Calculated properties

Q: What does r2SCAN give for Ru [Fm3̄m] (in compression along [111], other stresses relaxed) (remark: past the first instability in r2SCAN)?
A: The Ru–Ru distance for the most elongated neighbor pair under 6% compressive strain is 2.714 Å, the Ru–Ru distance for the most elongated neighbor pair under 8% compressive strain is 2.732 Å, the Ru–Ru distance for the most elongated neighbor pair under 10% compressive strain is 2.756 Å, the Ru–Ru distance for the most elongated neighbor pair under 12% compressive strain is 2.784 Å, the Ru–Ru distance for the most elongated neighbor pair under 14% compressive strain is 2.824 Å and the Ru–Ru distance for the most elongated neighbor pair under 15% compressive strain is 2.850 Å.